With PBEsol, we obtain for the rubidium magnesium gold selenide RbMgAuSe2 (Cmme, no. 67) a computed smallest direct gap of 2.019 eV.
With DD-r²SCANH, we obtain for sanmartinite (zinc tungstate) ([001] axis strained by +2.4%, remaining dimensions unchanged) a computed smallest direct gap of 5.042 eV.